DFT results

formula & case & method & remark & infrared intensity (per cell, field normal to the surface) [km/mol] \\
\hline
NH$_{2}$-functionalized (101) face of α-cristobalite SiO$_{2}$ (4.9 groups/nm²) & band of the torsion of CH3 bonded to N (one mode per cell) at the reacting site after the step N-H* + Hf(NEtMe)4 → N-Hf(NEtMe)3* + HNEtMe, 1.6 nm² cell & rev-vdW-DF2 & not checked against measurements; one of several forms of this termination; the product may have lower forms & 2.3 \\